{"compound": "antipolar orthorhombic (Pbca) ZrO2 with Ge on 12.5% of the cation sites, with the dopants filling adjacent cation planes in turn, normal to the polar phase's c axis", "system": "no external stress, supercell composition Zr28Ge4O64", "method": "r²SCAN+rVV10", "volume per cation site [Å³]": 32.98}
{"compound": "gaseous Bi(OH)2", "system": "name: dihydroxobismuth", "method": "ωB97X-D3(BJ)", "Hirshfeld charge on the Bi atom [e]": 0.49, "Hirshfeld charge on each hydroxo ligand [e]": -0.24, "Hirshfeld spin population on the Bi atom": 0.88, "Hirshfeld spin population on each hydroxo ligand": 0.06}
{"compound": "wurtzite GaN", "system": "interstitial platinum diffusion, path: the lowest for long-range travel within one plane, charge 0", "method": "HSE06", "remark": "not checked against measurements", "migration barrier [eV]": 1.15, "migration volume (positive if pressure raises the barrier) [Å³]": 0.9, "slope of the migration barrier with tensile biaxial strain in the (001) plane [meV/%]": -50, "slope of the migration barrier with tensile strain under uniaxial stress along [100] (minimum over orientations) [meV/%]": -61, "slope of the migration barrier with tensile strain under uniaxial stress along [100] (maximum over orientations) [meV/%]": 71}
{"compound": "O-O dimer formed by self-trapped holes (peroxide, defect charge +2) in a-InGaZnO4 at a reduced mass density of 5.53 g/cm³", "system": "on atoms within a few Å of an O site at the top of the valence band, originally bonded to Ga at 1.95 Å, Zn at 1.97 Å, Zn at 2.04 Å, Zn at 2.08 Å, Fermi level at the conduction band minimum, against the perfect film", "method": "HSE06", "remark": "a learned potential made the glass; not checked against measurements, and a related check on crystals missed; one site in one model", "formation energy (charge +2) [eV]": 3.10}
{"compound": "Cl-loss channel forming SnCl2(OSiH3)⁻ in DEA to gaseous SnCl3(OSiH3)", "method": "ωB97M-V//ωB97X-D3(BJ)", "remark": "not checked against measurements", "thermochemical threshold energy at 0 K [eV]": -0.48}
{"compound": "amorphous Si3N4 surface with 4.3 NH2 nm⁻² and 4.3 NH nm⁻²", "system": "MoO2Cl2 adsorbed on a full inhibitor layer of acetylacetone (enol) (bound by Hacac + NH2* → C5H7O2* + NH3; 3.4 per nm²), less one molecule per cell,, 1.16 nm² surface unit cell", "method": "optB88-vdW//r²SCAN+rVV10", "remark": "not checked against measurements; one patch of a glass that a learned potential made; the slab has a lower form", "molecular adsorption energy (negative if bound) [eV]": -1.06}
{"compound": "TiN(001)/a-SiO2/TiN(001) stack with 1.7 additional O atoms per nm²", "system": "at interface 1", "method": "HSE06", "remark": "one small model of the interface; this method failed its lab check on electron barriers", "hole barrier from the Fermi level to the oxide's VBM [eV]": 4.82}
{"compound": "unsupported 6-cation-layer (010) slab cleaved from ferroelectric o-ZrO2 (Pca21)", "system": "polar direction c, surface excess of 2 O per 27 Å² on each side, as peroxo species", "method": "r²SCAN+rVV10", "remark": "not checked against measurements", "surface stress along the cell's 5.08 Å edge (positive if tensile) [N/m]": -1.78, "surface stress perpendicular to the cell's 5.08 Å edge (positive if tensile) [N/m]": -0.02, "magnitude of the shear surface stress along the cell's 5.08 Å edge [N/m]": 1.19}
{"compound": "gas-phase dissociation GeMe3(CF3)⁺ → GeMe2(CF3)⁺ + CH3", "method": "ωB97M-V//ωB97X-D3(BJ)", "remark": "not checked against measurements", "dissociation energy at 0 K [eV]": 1.25}
{"compound": "oxidation of the Ga–As bond in the GaAs cluster model Ga(OH)2(H2O)-AsH2 by H2O2 in aqueous solution", "system": "explicit solvation by 3 extra waters, 1 molar etchant, oxidation in more than one elementary step", "method": "PBE0-D3(BJ)/SMD//B3LYP-D4", "remark": "this method missed its lab check; the change with temperature is unreliable; B3LYP-D4 and ωB97M-V disagree, so the saddle may be misplaced; the metal has fewer neighbors than in many solids, so may react far more easily than its film; the metal may hold too few waters; ωB97M-V's barriers on metals are below measured ones", "log10 of the Eyring rate per bond in s⁻¹ (80 °C, 1 mol/L of etchant)": -1.3}
{"compound": "amorphous In-Ga-Zn oxide (In:Ga:Zn = 3:1:2)", "system": "O atom (bonded to 2 Ga and 1 Zn; 3.63 Å from the defect) at interstitial H (charge -1; as a hydroxyl; nearest metals Zn at 2.2 Å, In at 2.5 Å, In at 2.7 Å, Ga at 3.3 Å and Ga at 3.3 Å)", "method": "HSE06 on r²SCAN geometries", "remark": "such values missed their lab check; a learned potential made the glass; the structure isn't a minimum in HSE06; it may ionize in a larger cell; metals trap two of the electrons, and in HSE06 such forms are almost never as stable as charge +1; includes a lasting rearrangement of the glass; the sign means little, as η is near 1", "quadrupole coupling C_Q of ¹⁷O [MHz]": 6.31}
{"compound": "the gas-phase ion-pair formation e⁻ + BeS → Be⁺ + S⁻ + e⁻", "method": "r²SCAN-D4//ωB97X-D3(BJ)", "remark": "not checked against measurements", "thermochemical threshold energy at 0 K [eV]": 10.25}
{"compound": "rutile TiO2 with 1 N for O and 1 F for O in 8 formula units", "system": "lowest arrangement found, stress-free, space group Cm, the ideal rutile cell's axes a ≤ b", "method": "PBEsol on r²SCAN+rVV10 geometries", "remark": "this method missed its lab check", "optical permittivity along a": 7.13, "optical permittivity along b": 7.13, "optical permittivity along c": 8.24}
{"compound": "the gas-phase dissociative ionization e⁻ + GaHCl2 → GaHCl⁺ + Cl + 2 e⁻", "method": "B2GP-PLYP-D3(BJ)//ωB97X-D3(BJ)", "remark": "not checked against measurements", "thermochemical threshold energy at 0 K [eV]": 11.81}
{"compound": "cubic GaP", "system": "sodium replacing gallium (NaGa), q = -2, n_def = 1 × 10²⁰ cm⁻³, no scattering by free carriers", "method": "r²SCAN + T-matrix and Boltzmann transport", "remark": "this method missed its lab check on dopants that give free carriers", "lattice thermal conductivity at 300 K (with only the defect's mass change) [W/(m K)]": 76.2}
{"compound": "clean Ru(0001) surface", "system": "reaction Hf(NMe2)4 → C8H23HfN4* + H* (by C-H scission; Hf(NMe2)4 = tetrakis(dimethylamido)hafnium) at a full inhibitor layer of benzenethiol (bound by PhSH → C6H5* + S* + ½ H2; 1.9 per nm²), less one molecule per cell,, surface cell area 1.57 nm², p = 10 Pa", "method": "transition-state theory on rev-vdW-DF2//r²SCAN+rVV10", "remark": "not checked against measurements; with estimated vibrations", "Arrhenius activation energy of the reaction from the adsorbed state (250 °C) [eV]": 0.48, "log10 of the rate constant of the reaction from the adsorbed state in s⁻¹ (250 °C)": 8.5, "log10 of the reverse rate constant in s⁻¹ (250 °C)": 4.4, "log10 of the reaction probability per collision (250 °C)": -1.5}
{"compound": "aqueous oxidation of the Si-Si bond of Si(SiH3)(SnH3)(OH)-SiH3 (a cluster model of SiGeSn) by HO2⁻", "system": "explicit solvation by 3 extra waters, 1 molar etchant, oxidation in more than one elementary step", "method": "LC-ωPBE-D3(BJ)/SMD//B3LYP-D4", "remark": "this method missed its lab check", "Gibbs energy of the reactant complex relative to the separated reactants (25 °C) [kJ/mol]": -15.5, "Gibbs energy of the first transition state relative to the separated reactants (Si-O forms, 25 °C) [kJ/mol]": 28.0, "Gibbs energy of the intermediate relative to the separated reactants (with the bond whole, 25 °C) [kJ/mol]": 12.9, "Gibbs energy of the second transition state relative to the separated reactants (Si-O forms, Si-Si breaks, O-O breaks and 3 H transfers, 25 °C) [kJ/mol]": 62.0, "Gibbs energy of the product complex relative to the separated reactants (25 °C) [kJ/mol]": -517.0}
{"compound": "the gas-phase reaction SiCl2(C2H4) → SiCl2 + C2H4", "method": "a collision-limit estimate on ωB97M(2)//PBE0-D3(BJ)", "remark": "not checked against measurements", "log10 of an upper bound on the high-pressure rate constant in s⁻¹ (200 °C)": 8.1, "log10 of an upper bound on the high-pressure rate constant in s⁻¹ (300 °C)": 9.9, "log10 of an upper bound on the high-pressure rate constant in s⁻¹ (400 °C)": 11.1}
{"compound": "amorphous In-Zn oxide (In:Zn = 1:1)", "system": "Zn atom (neighbours O at 1.87, 1.90 and 2.03 Å; nearest metal In at 2.80 Å; 1.8 Å from the defect) at an O vacancy (charge +1; the missing O was bonded to 1 In and 2 Zn; nearest metals Zn at 1.8 Å, In at 2.0 Å, Zn at 2.3 Å, Zn at 3.4 Å and Zn at 3.5 Å)", "method": "HSE06 on r²SCAN geometries", "remark": "not checked against measurements; a learned potential made the glass; the isotropic part lacks core polarization; this form is never the stable one in HSE06", "isotropic ⁶⁷Zn hyperfine coupling [MHz]": 116, "principal ⁶⁷Zn hyperfine value (smallest in size) [MHz]": 104, "principal ⁶⁷Zn hyperfine value (middle in size) [MHz]": 108, "principal ⁶⁷Zn hyperfine value (largest in size) [MHz]": 136}
{"compound": "MoN", "space_group": "No. 62", "system": "hydrogen at an interstitial site (H_i), another low-energy site, H with 3 Mo and 4 N neighbors, 1.73 Å from the nearest ideal Mo lattice position", "method": "r²SCAN", "remark": "rough, from a coarse k-mesh", "relaxation volume [Å³]": 2.8}
{"compound": "the reaction MoOCl4* → MoCl4* + O* on Mo(110) precovered with 3.6 C2H5 per nm²", "system": "1.12 nm² cell", "method": "harmonic transition-state theory on rev-vdW-DF2", "remark": "this method missed its lab check on clean surfaces' barriers; the layer rearranges into a higher form than its reference, and a lower one may exist; an adsorbed state may be short-lived; it may split as it lands; the barrier may be too high, as the path starts above the reactants' lowest state; may be too fast, as any rise to the separated fragments isn't counted", "log10 of the forward rate constant in s⁻¹ (200 °C)": 6.9, "log10 of the forward rate constant in s⁻¹ (300 °C)": 7.9, "log10 of the forward rate constant in s⁻¹ (400 °C)": 8.6}
{"compound": "gaseous Ru(Me-amd)2(CO)2", "system": "name: dicarbonylbis(N,N'-dimethylacetamidinato)ruthenium", "method": "ωB97M-V without VV10//ωB97X-D3(BJ)", "dipole moment [D]": 4.23}
{"compound": "zinc-blende GeSi", "space_group": "F-43m", "system": "Bi on Si's site, ordered model, charge +1, no free-carrier scattering, 1e20 defects/cm³, 300 K, relaxation-time approximation", "method": "r²SCAN + T-matrix and Boltzmann transport", "remark": "this method missed its lab check on dopants that give free carriers; the real, disordered material conducts heat much less well", "phonon frequency (below which 50% of the heat is carried) [THz]": 2.6, "phonon mean free path (below which 50% of the heat is carried) [nm]": 100}
{"compound": "Sn(NMe2)4 adsorbed on amorphous HfO2 with 6.7 OH per nm²", "system": "molecular adsorption, coverage 0.84 nm⁻²", "method": "r²SCAN+rVV10", "remark": "not checked against measurements; one small patch, and a learned potential made the glass; at best metastable, as a reacted form is lower in r2SCAN+rVV10; a bond of the surface opens", "adsorption energy (negative if bound) [eV]": -1.95}
{"compound": "amorphous mixed oxide of indium, gallium and zinc in the atomic proportions 5:1:6", "system": "O atom (bonded to 3 In and 1 Zn; 2.72 Å from the defect) at an O vacancy holding two H (charge 0; as two H on metals; the missing O was bonded to 1 In and 3 Zn; nearest metals Zn at 1.9 Å, Zn at 1.9 Å, In at 2.1 Å, Zn at 2.2 Å and In at 3.6 Å)", "method": "HSE06 on r²SCAN geometries", "remark": "such values missed their lab check; a learned potential made the glass", "quadrupole coupling C_Q of ¹⁷O [MHz]": -1.56}
{"compound": "pristine NiSi(010) in the Pnma setting with b as the smallest lattice parameter", "system": "surface Ni atom (bonded to 5 Si, and to Zr of the adsorbate; 1.3 Å below the adsorbate-free surface's top heavy atom) beside intact adsorbed ZrCl4, adsorbate coverage of 0.89 per nm²", "method": "r²SCAN+rVV10", "remark": "the thin slab distorts; the surface is metastable, as it has a lower form; a bond of the surface opens", "shortest bond length Ni-Si [Å]": 2.29, "longest bond length Ni-Si [Å]": 2.47, "bond length Ni-Zr (to the adsorbate) [Å]": 2.87}
{"compound": "amorphous TiO2 with 4.1 OH/nm²", "system": "MoCl5 adsorbed on a full inhibitor layer of bis(dimethylamino)dimethylsilane (bound by SiMe2(NMe2)2 + H* → SiC4H12N* + C2H7N; 2.0 per nm²), less one molecule per cell,, 1.46 nm² surface unit cell", "method": "transition-state theory on optB88-vdW//r²SCAN+rVV10", "remark": "not checked against measurements; one patch of a glass that a learned potential made; with estimated vibrations", "Arrhenius activation energy of molecular desorption (400 °C) [eV]": 1.54, "log10 of the rate constant of molecular desorption in s⁻¹ (250 °C)": 2.9, "log10 of the rate constant of molecular desorption in s⁻¹ (400 °C)": 6.2, "log10 of the rate constant of molecular desorption in s⁻¹ (550 °C)": 8.3}
{"compound": "epitaxial Al0.25Ga0.75N constrained to the in-plane lattice of its GaN(0001) substrate", "system": "N atom (bonded to 1 H at 1.00 Å, 1 Al at 1.91 Å and 2 Ga at 1.97 Å; bonded to the added H; 3.9 Å into the Al0.25Ga0.75N from the interface at the N face (000-1) of GaN) at interstitial H (charge +1; 4.9 Å into the Al0.25Ga0.75N from the interface at the N face (000-1) of GaN) in a stack", "method": "HSE06", "remark": "one small model of the interface; the alloy is an ordered stand-in", "intrinsic-atomic-orbital (IAO) charge of N (ground state) [e]": -0.84}
{"compound": "ZrO2:Mg (Pca2₁, 6.25% cation-site substitution, 3.12% of O sites vacant for charge balance)", "system": "fully relaxed, single Zr30Mg2O62 SQS", "method": "PBEsol", "remark": "not checked against measurements", "calculated band gap (counting any defect levels) [eV]": 3.68}
{"compound": "(010)-oriented monoclinic HfO2 between two (001)-oriented TiN electrodes with O added at an areal density of 3.7 nm⁻²", "system": "mean line of the regular Ti atoms inside the electrode in a stack", "method": "LAK ΔSCF on r²SCAN geometries", "remark": "one small model of the interface", "core-level Ti 2p3/2 binding energy (from the Fermi level, calibrated to one measured line) [eV]": 454.84}
{"compound": "antiparallel (AP) bilayer HfS2 at 50% of the sliding displacement from AbC/AcB to AbC/BaC", "system": "out-of-plane pressure of 2 GPa, stacking labeled bottom to top, anions in uppercase", "method": "r²SCAN+rVV10", "remark": "not checked against measurements", "energy (enthalpy) relative to AbC AcB stacking [meV per unit cell]": 22.85, "interlayer spacing between the facing atomic planes [Å]": 2.938}
{"compound": "AlN(10-10) passivated with one NH2 group on every outermost Al and one H atom on every outermost N", "system": "band of the umbrella of CH3 bonded to C (mixed with the wag of CH2 bonded to C and N; 4 modes per cell) at the reacting site after the step N-H* + Hf(NEtMe)4 → N-Hf(NEtMe)3* + HNEtMe, 0.9 nm² supercell", "method": "rev-vdW-DF2", "remark": "not checked against measurements; the product may have lower forms", "infrared intensity (per cell, field normal to the surface) [km/mol]": 1.2}